Simulation summary

* BeZn3TeS3 in Cm: MN15 (remark: doubtful: it includes the strain energy of another functional's geometry) mixing enthalpy with respect to I-42m BeZn3Te4 and I-42m BeZn3S4 42.49 meV per atom